Simulation summary

| formula | system | method | remark | result |
|---|---|---|---|---|
| Ni(tmeda)Cl2 plus H2O2 thermal ALD route to Ni on Ni(111), precursor dosed first | doses: 10 Pa for 2 s then 100 Pa for 10 s, with 5 s purges, tmeda: tetramethylethylenediamine | a mean-field microkinetic model on optB88-vdW//rev-vdW-DF2 (worse than guessing on published processes) | this model missed its lab check; the model has no sink for the precursor's carbon, so any that stays limits growth; no growth of Ni, with solid NiCl2 favoured; that may be false, as this functional puts deposition too far uphill | net Ni gain per ALD cycle at a substrate temperature of 100 °C 0.00 atoms/nm² |
| thermal ALD of NiSi on Ni/Si-terminated NiSi(010) (axes b < a < c) from NiCl2, then Si2H6 | doses: 10 Pa for 2 s then 100 Pa for 10 s, with 5 s purges | a mean-field microkinetic model on optB88-vdW//rev-vdW-DF2 (worse than guessing on published processes) | this model missed its lab check; growth may be false or begin too cold, as the functionals may put it too far downhill; growth from the precursor alone may be false; some by-products' volatility is assumed; saturation is unsure, as dense layers rebuild the surface; unlimited, CVD-like growth from an endless supply of gas, off the film's composition, with solid NiCl2 favoured; the amount may depend on the film's assumed reach | net Ni gain per ALD cycle at a substrate temperature of 300 °C 40 atoms/nm²; net Si gain per ALD cycle at a substrate temperature of 300 °C 79 atoms/nm² |